{"compound": "SrRhO6I", "space_group": "P312", "system": "(11-20)-oriented surface, 10.4-Å-thick slab", "method": "BEEF-vdW", "CBM depth below vacuum [eV]": 4.96}
{"compound": "InAlPSb", "space_group": "P3m1", "system": "(11-20) surface, 6.4 Å film", "method": "PBEsol", "CBM depth below vacuum [eV]": 4.44}